DFT results

formula, space group, system, functional, remark, result
surface reaction SiI3CH3* → CH3* + SiI3* on tetragonal MoSi2(110) (Mo/Si termination), -, -, RPBE//rev-vdW-DF2, not checked against measurements, reaction energy (each species adsorbed separately) 0.32 eV
Hf, P63/mmc, Rh migration by the interstitial mechanism, optB86b-vdW on r2SCAN geometries, not checked against measurements, solution energy at the highest saddle (against bulk Rh) 1.35 eV
Ta2C, "P-3m1, No. 164", "rhenium on the tantalum site (ReTa), chemical potentials bounded by the elemental phases or spontaneous vacancy formation, competing compounds not considered", PBEsol on r2SCAN geometries, not checked against measurements, "solution energy (Ta-rich, Re from bulk Re) 1.10 eV; solution energy (C-rich, Re from bulk Re) 0.10 eV"
amorphous In-Ga-Zn-O (In:Ga:Zn = 2:1:3), -, "O atom (bonded to 4 Zn; 3.35 Å from the defect) at interstitial H (charge +1; as a hydroxyl; nearest metals Ga at 2.4 Å, In at 2.5 Å, Zn at 2.6 Å, Zn at 2.7 Å and In at 3.2 Å)", LAK on r2SCAN geometries, such values missed their lab check; a learned potential made the glass; includes a lasting rearrangement of the glass, quadrupole coupling C_Q of ¹⁷O 1.44 MHz
V_O + 2H defect close to the orthorhombic Hf0.5Zr0.5O2(100)/amorphous SiO2 interface, -, 1.9 Å into the a-SiO2 from interface 1, DFT-HSE06, one site in one model; not checked against measurements, binding energy (positive if bound) relative to 2 separate atoms of interstitial H 2.8 Å into the amorphous SiO2 (Fermi level at the CBM of orthorhombic Hf0.5Zr0.5O2) 0.05 eV
polar orthorhombic HfO2 (space group 29) with cation-site Sr at 6.25% and compensating O vacancies on 3.12% of the O sublattice, -, "ε = 0% (biaxial), (111) film, Hf30Sr2O62 SQS supercell, uniform P reversal, spacer and polar layers trading places", DFT (LDA), not checked against measurements, "switching barrier 69.3 meV per formula unit; energy of the reversed state relative to the start, with the dopants left in place 58.2 meV per formula unit; spontaneous polarization (half the charge switched along c) 49.3 μC/cm²"
In-Ga-O in the amorphous phase (In:Ga at. ratio 1:1), -, "H atom (neighbours In at 1.80 Å (which has 5 O), In at 2.12 Å (5 O); nearest O at 2.60 and 2.60 Å) at interstitial H (charge -1; as H on metal; nearest metals In at 1.8 Å, In at 2.1 Å, In at 3.1 Å, Ga at 3.3 Å and Ga at 3.3 Å)", DFT-r2SCAN, "such values missed their lab check, which had only other elements; a learned potential made the glass; usually not the lowest form at this charge; includes a lasting rearrangement of the glass", quadrupole coupling C_Q of ²H 0.066 MHz; field-gradient asymmetry η 0.10
"clean Si0.75Ge0.25(001)-2×1, strained to the lattice of Si (−1.0%)", -, "reaction Se (adatom) + Si (top layer) → Se (top layer) + Si (adatom) (an adatom's exchange into the top layer), 2.36 nm² cell", transition-state theory on RPBE//r2SCAN+rVV10, not checked against measurements; a bare dimer is flat rather than buckled in some state; one random arrangement of the alloy; this method's largest rise lies between other states, log10 of the rate constant of crossing the barrier in s⁻¹ (400 °C) 1.5; log10 of the rate constant of crossing the barrier in s⁻¹ (600 °C) 4.2; log10 of the rate constant of crossing the barrier in s⁻¹ (800 °C) 5.8; log10 of the rate constant of crossing the barrier in s⁻¹ (1000 °C) 7.0
Ag, "Fm-3m, No. 225", "vacancy-mediated migration of bismuth, substitutional on the Ag site, paired with V_Ag", RPBE on r2SCAN geometries, not checked against measurements, migration barrier (in all three dimensions) 0.54 eV; top of the highest hop in which the guest moves (above the lowest guest-vacancy pair) 0.40 eV; solute-vacancy binding energy (positive if they attract) 0.19 eV
CH3OH(ads) on C2H5-precovered Ru(0001) with a C2H5 areal density of 5.9 × 10^14 cm⁻², -, cell cross-section 1.02 nm^2, optB88-vdW//rev-vdW-DF2, the same calculation in rev-vdW-DF2 missed its lab check on clean surfaces; it binds differently on the clean surface, change in adsorption energy from the clean surface (positive if weaker) 0.39 eV
F on N's site near the interface of Al2O3 on GaN(0001), -, "4.7 Å into the GaN from interface 1, the Ga face, (0001), of GaN against Al2O3", DFT-HSE06, one site in one model; shallow levels aren't counted, stable charge with the Fermi level at the VBM of GaN 2 e; stable charge with the Fermi level at the CBM of GaN 0.00 e
amorphous In-Ga-Zn-O (In:Ga:Zn = 1:1:2), -, "O atom (bonded to 2 In and 2 Zn; 3.69 Å from the defect) at an O vacancy holding two H (charge +2; as one H on metal and a hydroxyl; the missing O was bonded to 1 In, 1 Ga and 2 Zn; nearest metals Zn at 2.0 Å, Zn at 2.0 Å, In at 2.2 Å, Ga at 2.4 Å and Zn at 3.4 Å)", DFT-r2SCAN, such values missed their lab check; a learned potential made the glass, quadrupole coupling C_Q of ¹⁷O -4.07 MHz; field-gradient asymmetry η 0.25
clean anatase-TiO2(101) slab, -, "surface Ti atom (bonded to 5 O, and to O of the adsorbate; 0.7 Å below the adsorbate-free surface's top heavy atom) beside intact adsorbed SiMe3(OMe), surface concentration Γ = 0.86 nm⁻²", r2SCAN on r2SCAN+rVV10 geometries, "less sure, as electrons probably drifted into a level that the hole pulls down", "Bader charge of Ti (with the core hole, counting its charge) 2.10 e"
reaction Ti(C6H6)2* → Ti(cyclo[CCHCHCHCHCH])(C6H6)* + H* on Si-terminated C54-TiSi2(111) precovered with 8.8 Cl per nm², -, cell cross-section 1.82 nm^2, optB88-vdW//rev-vdW-DF2, "the same calculation in rev-vdW-DF2 missed its lab check on clean surfaces' barriers; the surface itself rearranges; an adsorbed state may be short-lived; the layer has a lower arrangement that the search missed; the barrier may be far too high, as the path may not begin at the reactant's lowest pose; the layer rearranges into a higher form than its reference, and a lower one may exist; may include a further rebuilding of the surface; only an estimate, as no saddle converged", activation barrier from the adsorbed reactant 1.11 eV
SiH3N(C(CH3)(NCH3))(CH3) adsorbed on Co/Si-terminated CoSi2(110), -, -, optB88-vdW//rev-vdW-DF2, "the same calculation in rev-vdW-DF2 missed its lab check on binding energies; some starts fell apart, so it may be short-lived", harmonic free energy of adsorption at 10 Pa (200 °C) 0.49 eV; harmonic free energy of adsorption at 10 Pa (300 °C) 0.81 eV; harmonic free energy of adsorption at 10 Pa (400 °C) 1.12 eV
amorphous In-Ga-Zn-O (In:Ga:Zn = 4:1:1), -, "O atom (bonded to 3 In and 1 Zn; 2.86 Å from the defect) at an O vacancy (charge 0; the missing O was bonded to 4 In; nearest metals In at 1.9 Å, In at 2.2 Å, In at 2.3 Å, In at 2.7 Å and In at 3.9 Å)", DFT-r2SCAN, such values missed their lab check; a learned potential made the glass, quadrupole coupling C_Q of ¹⁷O 2.75 MHz; field-gradient asymmetry η 0.16